Computed values

[DFT (PBEsol)] Au4HfMn (space group C2/m), sheared by +1.5% between the [010] and [100] axes: net spin moment = 0.70 μB per atom
[HSE06 hybrid DFT] Cu2GaInSe2Te2 (space group P1): lowest zone-centre optic mode frequency (negative when imaginary) = 57.39 1/cm
[DFT (PBEsol)] Zr2AuAs4 (space group P-4m2): calculated band gap = 0.00 eV
[HSE06 hybrid DFT] hexagonal FeInO3, P = 6 GPa (remark: not the ground state): calculated band gap = 1.92 eV
[r2SCAN meta-GGA] Al4CoCu (space group R-3m): basal-plane resistivity due to electron-phonon scattering at 300 K = 8.656 μΩ·cm, 300 K lattice-scattering resistivity along c = 12.64 μΩ·cm, EPC constant λ = 0.340, 300 K electron mean free path = 10.80 nm
[vdW-DF-cx] Na3S4Ta (space group I-42m): cell volume per atom = 28.3 Å³ per atom
[DFT (PBEsol)] RbNa5H6 (space group P-62m): average high-frequency dielectric constant = 3.275, orientationally averaged refractive index in the long-wavelength limit = 1.810, double refraction (ne − no) = 0.006
[HSE06 hybrid DFT] Ni3In2Ge (space group P6/mmm), -2.4% biaxial strain in the (11-20) plane: calculated band gap = 0.00 eV